- C4MnSc3 (#71): r2SCAN theoretical density 4.33 g/cc, decomposition energy ΔEd (compound minus competing phases) -32 meV atom⁻¹, cohesive energy of the solid 6.28 eV atom⁻¹, D(EF) 0.25 per eV per atom